Simulation summary

According to r²SCAN+U, FeZnGeO4 (P4122, No. 91) has a magnetic moment of 0.00 μB per atom. According to r2SCAN meta-GGA, HfZr3Ru4 (R-3m) has a DOS at the Fermi level (SOC included) of 0.21 per eV per atom and a SOC-corrected cohesive energy of 6.66 eV atom⁻¹. At the r2SCAN meta-GGA level, Fe3MnV4 (P4/mmm, No. 123) shows a CIELAB lightness of 74, a colour parameter a* of 2, a color parameter b* of -4 and a chroma (C*ab) of 4. At the r2SCAN meta-GGA level, MgAu12In3 (P4/mmm) shows an atomic volume of 18.1 Å3/atom.